H interstitial in amorphous In-Zn-O (In:Zn = 1:1), E_F − E_CBM = 0, Δμ = 0 with respect to ½H2 | DFT-r2SCAN (remark: a learned potential made the glass; the activation energy is too high, to judge by measurements) | sample-to-sample σ of the lowest-site formation energy plus long-range migration barrier, q = +1: 0.06 eV
H interstitial in amorphous Ga-Zn-O (Ga:Zn = 1:2), E_F − E_CBM = 0, Δμ = 0 with respect to ½H2 | DFT-r2SCAN (remark: a learned potential made the glass; the activation energy is too high, to judge by measurements) | sample-to-sample σ of the lowest-site formation energy plus long-range migration barrier, q = +1: 0.13 eV
H interstitial in amorphous In-Ga-O (In:Ga = 1:2), E_F − E_CBM = 0, Δμ = 0 with respect to ½H2 | DFT-HSE06 (remark: a learned potential made the glass; the activation energy is too high, to judge by measurements) | sample-to-sample σ of the lowest-site formation energy plus long-range migration barrier, q = +1: 0.10 eV
missing oxygen atom in amorphous In-Ga oxide with an In-to-Ga atomic ratio of 3:1, E_F − E_CBM = 0, Δμ = 0 with respect to ½O2 | HISS (remark: a learned potential made the glass; not checked against measurements) | sample-to-sample σ of the lowest-site formation energy plus long-range migration barrier, q = +2: 0.32 eV
an O vacancy in amorphous In-Ga-Zn oxide (In:Ga:Zn = 1:2:1), Fermi level at the conduction band minimum, against ½O2 | HISS (remark: a learned potential made the glass; not checked against measurements) | sample-to-sample σ of the lowest-site formation energy plus long-range migration barrier, q = +2: 0.33 eV
oxygen vacancy in 4:1:1 amorphous In-Ga-Zn oxide (In:Ga:Zn cation ratio), E_F − E_CBM = 0, Δμ = 0 with respect to ½O2 | DFT-HSE06 (remark: a learned potential made the glass; not checked against measurements) | sample-to-sample σ of the lowest-site formation energy plus long-range migration barrier, q = +2: 0.32 eV
hydrogen interstitial defect in amorphous In-Ga-Zn oxide of metal composition In:Ga:Zn = 5:1:3, E_F − E_CBM = 0, Δμ = 0 with respect to ½H2 | DD-PBE0 (remark: a learned potential made the glass; the activation energy is too high, to judge by measurements) | sample-to-sample σ of the lowest-site formation energy plus long-range migration barrier, q = +1: 0.04 eV
H interstitial in amorphous In-Zn-O (In:Zn = 2:1), E_F − E_CBM = 0, Δμ = 0 with respect to ½H2 | DFT-HSE06 (remark: a learned potential made the glass; the activation energy is too high, to judge by measurements) | sample-to-sample σ of the lowest-site formation energy plus long-range migration barrier, q = +1: 0.07 eV
interstitial H in amorphous InGaZnO4 (cooled at 270 K/ps), Fermi level at the conduction band minimum, against ½H2 | HISS (remark: a learned potential made the glass; the activation energy is too high, to judge by measurements) | sample-to-sample σ of the lowest-site formation energy plus long-range migration barrier, q = +1: 0.16 eV
hydrogen interstitial defect in amorphous In-Ga-Zn oxide of metal composition In:Ga:Zn = 2:1:3, E_F − E_CBM = 0, Δμ = 0 with respect to ½H2 | DD-PBE0 (remark: a learned potential made the glass; the activation energy is too high, to judge by measurements) | sample-to-sample σ of the lowest-site formation energy plus long-range migration barrier, q = +1: 0.11 eV
missing oxygen atom in amorphous In-Ga oxide with an In-to-Ga atomic ratio of 1:5, E_F − E_CBM = 0, Δμ = 0 with respect to ½O2 | DFT-HSE06 (remark: a learned potential made the glass; not checked against measurements) | sample-to-sample σ of the lowest-site formation energy plus long-range migration barrier, q = +2: 0.19 eV
hydrogen interstitial defect in amorphous In-Ga-Zn oxide of metal composition In:Ga:Zn = 3:1:1, E_F − E_CBM = 0, Δμ = 0 with respect to ½H2 | DD-PBE0 (remark: a learned potential made the glass; the activation energy is too high, to judge by measurements) | sample-to-sample σ of the lowest-site formation energy plus long-range migration barrier, q = +1: 0.13 eV
interstitial H in amorphous In-Ga-Zn oxide (In:Ga:Zn = 3:1:2), Fermi level at the conduction band minimum, against ½H2 | DFT-r2SCAN (remark: a learned potential made the glass; the activation energy is too high, to judge by measurements) | sample-to-sample σ of the lowest-site formation energy plus long-range migration barrier, q = +1: 0.18 eV
interstitial H in amorphous In-Ga-Zn oxide (In:Ga:Zn = 1:3:6), Fermi level at the conduction band minimum, against ½H2 | HISS (remark: a learned potential made the glass; the activation energy is too high, to judge by measurements) | sample-to-sample σ of the lowest-site formation energy plus long-range migration barrier, q = +1: 0.12 eV
hydrogen interstitial defect in amorphous In-Ga-Zn oxide of metal composition In:Ga:Zn = 10:1:1, E_F − E_CBM = 0, Δμ = 0 with respect to ½H2 | HISS (remark: a learned potential made the glass; the activation energy is too high, to judge by measurements) | sample-to-sample σ of the lowest-site formation energy plus long-range migration barrier, q = +1: 0.07 eV
oxygen vacancy in 4:2:3 amorphous In-Ga-Zn oxide (In:Ga:Zn cation ratio), E_F − E_CBM = 0, Δμ = 0 with respect to ½O2 | HSE06 (relaxed in HSE06) (remark: a learned potential made the glass; not checked against measurements) | sample-to-sample σ of the lowest-site formation energy plus long-range migration barrier, q = +2: 0.18 eV